We ran r2SCAN with HSE06 band edges on Cd on Al's site in Al7BN8 in Cm (an ordered alloy, on the 4b site with 4 N neighbours at a mean 1.90 Å, in the growth that favours it most, with chemical potentials relative to the elements of 0 eV for Cd and -2.23 eV for Al) (remark: the host itself is unstable; the chemical potentials are unsure; not checked against measurements) and found that its ΔEf(q = +2) with the Fermi energy at the VBM is 2.02 eV, its ΔEf(q = 0) with the Fermi energy at the VBM is 3.89 eV, its ΔEf(q = -1) with the Fermi energy at the VBM is 5.13 eV, its ΔEf(q = -2) with the Fermi energy at the VBM is 10.63 eV, its ΔEf(q = -3) with the Fermi energy at the VBM is 15.54 eV and its defect formation energy at mid-gap is 2.58 eV.

We ran HSE06 on r2SCAN geometries on an O atom (neighbours Zn at 1.95 Å (which has 3 O), Ga at 1.97 Å (5 O), Zn at 2.02 Å (5 O), In at 2.26 Å (4 O); H at 2.12 Å; 2.12 Å from the defect) at an O vacancy with one H 3.9 Å away (charge 0; as H on metal; the missing O was bonded to 1 In, 2 Ga and 1 Zn; the metals nearest to the vacant site are In at 2.0 Å, Zn at 2.3 Å, Zn at 2.4 Å, In at 2.6 Å and Zn at 3.5 Å) in a-InGaZnO4 at a low density of 5.24 g/cm³ (remark: not checked against measurements; a learned potential made the glass; it may ionize in a larger cell; this form is never the stable one in HSE06) and found that its ¹⁷O isotropic hfcc is -86.0 MHz, its smallest-magnitude principal value of the ¹⁷O hyperfine tensor is -75.0 MHz, its principal ¹⁷O hyperfine coupling constant of intermediate magnitude is -76.0 MHz and its largest-magnitude principal value of the ¹⁷O hyperfine tensor is -107 MHz.

We ran r2SCAN+rVV10 on initially bare Co(0001), after adsorbing 1.6 H per nm² (0.63 nm² cell) and found that its mean Bader charge before modification of surface Co bonded to 1 H of the added atoms is -0.02 e, its mean net atomic charge (Bader) after modification, surface Co with 1 added H neighbours is 0.08 e, its starting mean length of the surviving Co–Co back bonds at surface Co to which 1 added H will be bonded is 2.442 Å and its mean bond distance from surface Co carrying 1 added H to its back-bonded Co neighbours, intact bonds, after modification is 2.456 Å.

We ran r2SCAN+rVV10//rev-vdW-DF2 on cyclo-C(CH2CH3)CH2CH2CH2CH_ads at the Al/Ru-terminated RuAl(110) surface (remark: the same calculation in rev-vdW-DF2 missed its lab check on binding energies; the slab's lower magnetic state isn't used) and found that its harmonic ΔG_ads at 200 °C, 10 Pa is -0.25 eV, its harmonic ΔG_ads at 300 °C, 10 Pa is 0.04 eV and its harmonic ΔG_ads at 400 °C, 10 Pa is 0.32 eV.

When one impact of a neutral 25 eV Cl atom on rearranged form of amorphous Si3N4 with NH2 and NH (incident along the normal, on a line that passes 1.12 Å from N 4.2 Å below the top and 0.41 Å from Si 5.2 Å below the top, slab at 0 K, depths below the host's highest atom, negative above it) is calculated with r2SCAN molecular dynamics (remark: one trajectory, not a mean; a learned potential made the glass), the net potential-energy increase ΔEp after 0.8 fs is -0.55 eV, the net potential-energy increase ΔEp after 6.1 fs is -0.66 eV, the net potential-energy increase ΔEp after 11.4 fs is -0.66 eV, the net potential-energy increase ΔEp after 16.8 fs is -0.50 eV, the net potential-energy increase ΔEp after 22.1 fs is -0.43 eV and the net potential-energy increase ΔEp after 27.5 fs is -0.14 eV.

When the recoil ejection of F from the surface of initially bare monoclinic HfO2(-111), then modified (added HF: 1.5 per nm²) (kick along the outward normal to the F atom, which has 1 F-Hf bond to the surface and lies 0.07 Å below the highest atom, 1.31 nm² cell at 0 K, one trajectory after a recoil of 8.014 eV) is calculated with r2SCAN molecular dynamics, the local magnetic moment in the atomic spheres of the F at 6.14 fs is 0.00 Bohr magnetons, the local magnetic moment in the atomic spheres of the F at 12.94 fs is 0.00 Bohr magnetons, the local magnetic moment in the atomic spheres of the F at 19.26 fs is 0.00 Bohr magnetons, the local magnetic moment in the atomic spheres of the F at 27.61 fs is 0.00 Bohr magnetons, the local magnetic moment in the atomic spheres of the F at 36.56 fs is 0.00 Bohr magnetons and the local magnetic moment in the atomic spheres of the F at 45.56 fs is 0.00 Bohr magnetons.

We ran r2SCAN+rVV10 on the band of the symmetric Si-C stretch of CH3 bonded to Si (mixed with the symmetric Si-O stretch of O bonded to two Si; one mode per cell) at the reacting site before the step O-SiMe3* + SiH(NMe2)3 → O-SiH(NMe2)2* + SiMe3(NMe2) (earlier: SiMe3(NMe2) binds at O-H and loses NMe2 as HNMe2) on α-cristobalite SiO2(101) with 4.9 single silanols per nm² (1.6 nm² cell) (remark: not checked against measurements; less sure, as it couples to atoms that were held) and found that its IR intensity per cell with the field normal to the surface is 6.4 km/mol.

When an In atom (bonded to 6 O at 2.16 to 2.33 Å) in amorphous In-Zn-O with In:Zn = 2:1 (undefected host, quenched structure no. 3) is calculated with r²SCAN (remark: such values missed their lab check, which had only other elements; a learned potential made the glass; the sign means little, as η is near 1), the ¹¹⁵In C_Q is -136 MHz and the η (EFG) is 0.99.

When Ni(tmeda)Cl2 adsorbed on Al/Ni-terminated NiAl(110) precovered with 11.0 H per nm² (1.64 nm² cell, tmeda: tetramethylethylenediamine) is calculated with optB88-vdW//rev-vdW-DF2 (remark: the same calculation in rev-vdW-DF2 missed its lab check on clean surfaces), the energy of adsorption (negative = exothermic) is -2.07 eV and the adsorption energy relative to that on the clean surface (positive = destabilized) is -0.30 eV.

We ran HSE06 ΔSCF on r2SCAN geometries on the Au(i) defect in 4H-silicon carbide (4H polytype, charge -1, on the Si site with 4 C at 1.88 to 1.89 Å, atom: Si with 3 C at 1.86 to 1.98 Å, 1 Au at 2.27 Å and 5 Si at 2.34 to 2.48 Å, part of the defect) (remark: such values missed their lab check; the frozen core may make Si's shifts 10 to 20% too large) and found that its Si 2p core-level binding energy shift relative to the average over Si sites in the perfect crystal is -0.82 eV.

We ran HISS on Ga on Ge's site in rutile GeO2 in P42/mnm (net spin 1 μB at charge 0 and 0 μB at charge -1) and found that its mass-weighted structural difference ΔQ = (Σ mi ΔR_i²)^½ between charge states 0 and -1 is 2.48 amu^½ Å and its largest atomic displacement between the 0 and -1 charge states is 0.19 Å.

When the gas-phase reaction MoH2Cp2 + SiH(NH2)3 → MoH3Cp + Si(NH2)3(cyclo[CHCHCHCHCH]) (second reactant: a molecular model of a hydride on nitride; surface modeled: silicon nitride) is calculated with PBE0-D3(BJ)//ωB97X-D3(BJ) (remark: not checked against measurements; the saddle lies below the separated products; another of the model's groups binds in the highest saddle, which may lie too low), the activation enthalpy ΔH‡ at 298 K for the triplet pathway from isolated reactants is 251.0 kJ/mol.

We ran r2SCAN molecular dynamics on one impact of a neutral 25 eV Ne atom on bare Mo(110) (incident along the normal, on a line that passes 0.87 Å from Mo at the top and 0.84 Å from Mo 2.1 Å below the top, slab at 0 K, depths below the host's highest atom, negative above it) (remark: one trajectory, not a mean) and found that its depth of the impinging particle after 0.8 fs of simulation time is -3.62 Å, its depth of the impinging particle after 5 fs of simulation time is -2.97 Å, its depth of the impinging particle after 9.3 fs of simulation time is -2.32 Å, its depth of the impinging particle after 13.5 fs of simulation time is -1.67 Å, its depth of the impinging particle after 19.6 fs of simulation time is -0.97 Å and its depth of the impinging particle after 27 fs of simulation time is -0.84 Å.

When Ru on Zr's site at the coherent twin boundary through the cations on (111) in ZrN in Fm-3m is calculated with PBEsol on r2SCAN geometries (remark: not checked against measurements; the reference site may not be converged; a lower structure may be missing), the segregation energy at the site closest to the fault plane (negative = bound) is -0.553 eV.

We ran transition-state theory on HSE06-D3(BJ)//r2SCAN+rVV10 on the etch step (*Ge)2GeF2 + HCl(g) → (*Ge)GeClF2 + *GeH (HCl breaking the Ge-Ge back bond; once the site has reacted with 1 HF) on Ge(111), with one H on each top Ge atom (1.25 nm² cell) (remark: r2SCAN+rVV10 missed its lab check on barriers) and found that its base-10 logarithm of the reaction rate in s⁻¹ per unoccupied site, starting from the gaseous reactant at 1 Torr and 25 °C is -21.1, its base-10 logarithm of the reaction rate in s⁻¹ per unoccupied site, starting from the gaseous reactant at 1 Torr and 250 °C is -10.8, its base-10 logarithm of the reaction rate in s⁻¹ per unoccupied site, starting from the gaseous reactant at 1 Torr and 600 °C is -5.2, its log10 of the elementary-step rate constant in s⁻¹ from the adsorbed state at T = 25 °C is -16.4, its log10 of the elementary-step rate constant in s⁻¹ from the adsorbed state at T = 250 °C is -4.2 and its log10 of the elementary-step rate constant in s⁻¹ from the adsorbed state at T = 600 °C is 2.4.

When a vanadium atom occupying a gallium lattice site in zinc-blende gallium phosphide (spin-polarized, total moment 2 μB at charge state 0 and 3 μB at charge state -1) is calculated with HISS (remark: such values missed their lab check), the Franck–Condon shift dFC in charge state 0, from the geometry of charge state -1 is 0.22 eV, the electron–phonon coupling strength (Huang–Rhys factor) in charge state 0, from the geometry of charge state -1 is 9.5, the effective mode energy in charge state 0, one-dimensional 0/-1 configuration coordinate is 21 meV, the Franck–Condon shift dFC in charge state -1, from the geometry of charge state 0 is 0.21 eV, the electron–phonon coupling strength (Huang–Rhys factor) in charge state -1, from the geometry of charge state 0 is 9.3 and the effective mode energy in charge state -1, one-dimensional 0/-1 configuration coordinate is 21 meV.